First-principles data

InGa2P3(1 1 0) (Cmc21), film thickness 7.7 Å by DFT (r2SCAN) -> electron affinity 3.7 eV
ZrMo2O8, 2D slab by DFT-PBE -> electron affinity 5.6 eV
m-HfO2(0 0 1), film thickness 5.2 Å by DFT-PBEsol -> electron affinity 2.9 eV [measured: HfO2 (phase not stated): electron affinity 2.5 eV]
GaTe, 2D slab by AM05 -> electron affinity 3.6 eV
In5P4Sb (R3m), (11-20) surface, 6.4 Å film by DFT-PBEsol -> electron affinity 4.6 eV
CdPb3O4 (P4mm), sheet, 1 layer by PBE0@PBE (remark: doubtful) -> electron affinity 2.1 eV
NbS2Br2 (P-1), 2D slab, 2 layers thick by r2SCAN+D3(BJ) -> electron affinity 4.0 eV
GaAlO3 (R3c), (11-20) surface, 7.3 Å film by DFT-PBE -> electron affinity 4.8 eV
Sn3Ge2Si(11-20) (P3m1), film thickness: 4.3 Å, termination: H by DFT-PBE -> electron affinity 3.5 eV
HfSSe, 2D slab by DFT (LDA) -> electron affinity 5.3 eV
Cd2ZnCl6 (C2/m), 2D slab, 1-layer by PBE+D3(BJ) -> electron affinity 3.9 eV
β-GaSe (P63/mmc), 2D slab, 2 layers thick by HSE06@PBE -> electron affinity 3.5 eV [measured: GaSe (phase not stated): electron affinity 3.35 eV]